Computed values

Y2PdPb (space group P2_1/m) / GGA-PBEsol / ΔH_f: -0.7 eV per atom
Co2Ir2NiAg (space group Amm2), parallel spins / DFT-LDA (remark: doubtful) / cell volume per atom: 12 Å³/atom
Cr2Rh5Pt (space group I4/mmm) / PET-OMat-S (machine-learned potential) / lowest zone-center optical phonon frequency (negative if imaginary): 77.89 cm-1
La2PbI2 (space group R-3m), -0.5% isotropic strain within the (001) plane / M05-2X / strong optical absorption onset E_onset at 10 μm⁻¹: 2.971 eV / spectral reflectance at 589 nm: 22.95 % / RI at 589 nm: 2.839 / Im(ñ) at 589 nm: 0.000 / RI at 193 nm: 2.524 / Im(ñ) at 193 nm: 1.368